Zr2CoAs2 [P63/mmc] by r²SCAN -> theoretical density 7.45 g cm⁻³, energy relative to the most stable decomposition products 46 meV/atom, cohesive energy 5.39 eV per atom, total density of states (TDOS) at EF 0.24 per eV per atom